{"formula": "stepped H-covered Si(001)-(2×1) with SB steps of the rebonded type", "case": "reaction BCl3(g) + H* → BCl2* + HCl(g) (exchange with a surface group; the two bonds swap partners) at a surface Si atom that is rebonded to a step, in-plane supercell area 4.73 nm²", "xc": "HSE06-D3(BJ)//r2SCAN+rVV10", "remark": "not checked against measurements", "adsorption energy of the reactant before it reacts (negative values mean binding) [eV]": -0.40, "overall reaction energy, from separated reactants to separated products [eV]": 0.54, "E_rxn with the gaseous product still adsorbed, relative to the separated reactants [eV]": 0.26, "energy needed to release the adsorbed product into the gas phase [eV]": 0.28}
{"formula": "the gas-phase dissociation Mo(MeCp)(CO)2⁻ → Mo(MeCp)(CO)⁻ + CO", "xc": "ωB97M-V//ωB97X-D3(BJ)", "remark": "not checked against measurements; a ground state's spin is unsure", "0 K dissociation energy [eV]": 2.74}
{"formula": "gaseous pyrazine", "xc": "B2GP-PLYP-D3(BJ)//ωB97X-D3(BJ)", "vertical ionization potential [eV]": 9.43, "adiabatic ionization energy [eV]": 9.27}
{"formula": "the aqueous cleavage of the Si-Si bond of Si(GeH3)(SiH3)(OH)-SiH3 (a cluster model of SiGe) by HF2⁻", "case": "3 further explicit waters, etchant at 1 mol/L, an alternative to the lowest path found, associative path", "xc": "ωB97M-V/SMD//B3LYP-D4", "remark": "this method missed its lab check", "effective activation Gibbs energy at 25 °C (maximum rise above the lowest preceding minimum, reactants included) [kJ/mol]": 79.2}
{"formula": "amorphous In-Zn oxide (In:Zn = 1:2)", "case": "O atom (bonded to 1 In and 3 Zn; 3.68 Å from the defect) at interstitial H (charge +1; as a hydroxyl; nearest metals Zn at 2.4 Å, Zn at 2.6 Å, Zn at 2.6 Å, In at 2.7 Å and Zn at 2.8 Å)", "xc": "r2SCAN", "remark": "such values missed their lab check; a learned potential made the glass", "nuclear quadrupole coupling constant C_Q of ¹⁷O [MHz]": 2.12, "η (EFG)": 0.34}
{"formula": "cubic LiNi2Si", "sg": "Fm-3m", "xc": "RPBE + Boltzmann transport with electron-phonon scattering", "remark": "the same calculation in r2SCAN missed its lab check on Hall coefficients for a constant mean free path", "295 K ordinary Hall coeff. (low field, − for electrons, + for holes) [×10⁻¹⁰ m³/C]": 0.710, "μ_Hall (T = 295 K, e-ph scattering only) [cm2/V·s]": 10}
{"formula": "gas-phase reaction AlH2(NEtMe) → AlH + HNEtMe", "xc": "PBE0-D3(BJ)", "remark": "not checked against measurements", "reaction enthalpy at 298 K [kJ/mol]": 210.7, "reaction entropy change at 298 K, 1 bar [J/(mol K)]": 142}
{"formula": "amorphous InGaZnO_x (In/Ga/Zn molar ratio 4/2/3)", "case": "Ga atom (with a share of the trapped electrons; neighbours O at 1.86, 1.89 and 1.90 Å; nearest metal In at 2.69 Å; 1.5 Å from the defect) at an O vacancy (charge 0; the missing O was bonded to 1 In, 1 Ga and 1 Zn; nearest metals Ga at 1.5 Å, In at 1.7 Å, Zn at 2.3 Å, In at 3.2 Å and Zn at 3.4 Å)", "xc": "LAK on r2SCAN geometries", "remark": "such values missed their lab check; a learned potential made the glass; the sign means little, as η is near 1", "⁷¹Ga C_Q [MHz]": -13.7, "η (EFG)": 0.91}
{"formula": "perovskite-type SrTiO3 in which barium replaces 4 of the strontium atoms in 8 formula units", "case": "one quasi-random cell, (001) film at -3% biaxial strain, space group P42mc", "xc": "DD-PBE0 on r2SCAN+rVV10 geometries", "remark": "not checked against measurements; for one orientation of the dopants", "calculated band gap [eV]": 3.5}
{"formula": "α-Ga2O3", "case": "substitutional B impurity at the Ga site", "xc": "r2SCAN", "remark": "this charge state isn't settled", "shortest B–O separation, defect charge 0 [Å]": 1.41, "B off-site displacement, q = 0 [Å]": 0.80}
{"formula": "the aqueous equilibrium [Sr(H2O)9]²⁺ ⇌ [Sr(OH)(H2O)7]⁺ + H2O + H⁺", "xc": "r2SCAN-D4/SMD//B3LYP-D4 with no outer waters and a literature proton hydration energy", "remark": "the same calculation in ωB97M-V/SMD missed its lab check; the method's mean absolute error on like measurements is 4.0 log units", "negative base-10 logarithm of the acid dissociation constant at 25 °C": 15.0}
{"formula": "TiAl3", "sg": "I4/mmm", "case": "Mg migration by the vacancy mechanism, on Al's site, paired with a vacancy of Al", "xc": "r2SCAN", "remark": "this method missed its lab check; an upper bound", "E_a for diffusion at constant c_v [eV]": 0.98}
{"formula": "two-atom system of uncharged F and Sb in free space", "case": "lowest electronic state obtained, classical binary collision, repulsive part of the potential only, energy in the centre-of-mass frame", "xc": "scalar-relativistic MP2", "remark": "not checked against measurements", "σ_m at 100 eV [Å²]": 3.24, "σ_m at 300 eV [Å²]": 1.96, "σ_m at 1000 eV [Å²]": 0.959, "σ_m at 3000 eV [Å²]": 0.445}
{"formula": "HfZrO4", "sg": "Pc", "case": "interstitial H, polar orthorhombic phase, Hf and Zr in alternate (001) planes, charge 0, spin 1/2, about C1 symmetry, nucleus: Zr with 7 O at 2.10 to 2.29 Å and 1 H at 2.56 Å, with the most spin", "xc": "HSE06", "remark": "hardly checked against measurements for such a metal; this charge is never the stable one; much of the isotropic part may be the PAW potential's error; the isotropic part is numerically unsure by about 3 MHz; the orbital term is left out, and may be large; the isotropic part lacks core polarization", "a_iso(⁹¹Zr) [MHz]": 46.6}
{"formula": "1T-PtSe2 monolayer, free-standing, with one top-side Se point vacancy and one Ru atom", "case": "relaxed adsorption geometry, approach from above", "xc": "r2SCAN+rVV10", "remark": "this method missed its lab check", "signed height from the midplane of the layer, positive above [Å]": 1.27}
{"formula": "otherwise H-covered Ge(001)-2×1 at ε∥ = −3.0%", "case": "reaction Cl* + H* → HCl(g) (recombinative desorption) with one atom from each of two neighbouring top atoms that aren't dimerised (GeH-Cl and GeH-H), in-plane supercell area 2.41 nm²", "xc": "rev-vdW-DF2//r2SCAN+rVV10", "remark": "r2SCAN+rVV10 missed its lab check on barriers; a lower path may exist", "barrier height [eV]": 1.64, "barrier for the back reaction of the adsorbed products [eV]": 1.33}